Computed values

## Zn3Au4Sc [P4/mmm]
DFT (r2SCAN) results
density: 12.89 g/cm³
avg. NN distance rNN: 2.760 Å
lattice constant a: 4.515 Å
unit cell dimension c: 6.504 Å
mean distance between the scandium site and the 8 closest atoms: 2.829 Å

## Ti8TaZrHf2 [C2/m]
HSE12s results
theoretical bandgap: 0.00 eV